First-principles data

When In2AlN2As (space group Imm2) is calculated with r2SCAN meta-GGA, the lattice constant a is 3.687 Å, the b-axis lattice constant is 10.59 Å and the c is 5.292 Å.
When a BeCu2Br4(100) slab (space group I-42m) (14.0 Å film) is calculated with DFT (PBEsol), the CBM depth below vacuum is 3.47 eV.
When a CoAu3Cu2Sn6(100) slab (space group C2/m) (6.5 Å film) is calculated with DFT (PBEsol), the calculated E_gap is 0.00 eV.
When SrRuRhP2 (space group I-4m2) is calculated with r2SCAN+SOC (remark: doubtful: it includes the strain energy of another functional's geometry), the E_f is -1.09 eV atom⁻¹.